Computed values

When the band of the Si-O stretch of OH bonded to Si (mixed with the bend of OH bonded to Si; motion of the slab's own bonds; 2 modes per cell) at the reacting site after the step O-Mo(NMe2)3* → O-MoH(NMe2)2* + MeN=CH2 (earlier: Mo(NMe2)4 binds at O-H and loses NMe2 as HNMe2) on Q³ α-cristobalite SiO2(101) surface (4.9 SiOH nm⁻²) (1.6 nm² per periodic cell) is calculated with PBEsol (remark: not checked against measurements; the product may have lower forms; rough, from few k-points), the absolute IR intensity A per cell (E ∥ surface, both directions summed) is 320 km/mol. When the band of the C-H stretch of CH bonded to two C (5 modes per cell) at the reacting site after the step Si-H* + SiPh(OMe)3 → Si-SiPh(OMe)2* + MeOH on dimerized Si(100) slab (2×1 reconstruction, one terminal H per dimer atom) (1.2 nm² per periodic cell) is calculated with rev-vdW-DF2 (remark: not checked against measurements; the product may have lower forms), the IR intensity per cell with the field normal to the surface is 7.0 km/mol. When the band of the symmetric N-H stretch of hydrogen-bonded NH2 bonded to Si (one mode per cell) at the reacting site after the step N-H* + HfCl4 → N-HfCl3* + HCl on NH2/NH-terminated amorphous Si3N4 (4.3 NH2/nm², 4.3 NH/nm²) (1.2 nm² per periodic cell) is calculated with r²SCAN+rVV10 (remark: not checked against measurements; one small patch, and a learned potential made the glass; the product may have lower forms), the IR intensity per cell with the field normal to the surface is 36 km/mol. We ran PBEsol on the band of the O-H stretch of weakly hydrogen-bonded OH bonded to Ga and In (one mode per cell) at the reacting site after the step O-H* + SiH3(NiPr2) → O-SiH3* + HNiPr2 on amorphous InGaZnO4 slab bearing 6.9 OH per square nanometer of surface (1.2 nm² per periodic cell) (remark: not checked against measurements; one small patch, and a learned potential made the glass; the product may have lower forms) and found that its IR intensity per cell with the field normal to the surface is 61 km/mol.